Formula & Method & Al-C distance (reacting bond in the first reactant) [Å] & Al-C Mayer bond order (reacting bond in the first reactant) & Hirshfeld charge on the Al in the first reactant [e] & H-S distance (reacting bond in the second reactant) [Å] & H-S Mayer bond order (reacting bond in the second reactant) \\
\hline
gas-phase proton-transfer reaction AlH(CH$_3$)$_2$ + CH$_3$SH → AlH(CH$_3$S)(CH$_3$) + CH$_4$ & ωB97X-D3(BJ) & 1.95 & 1.06 & 0.55 & 1.34 & 0.98 \\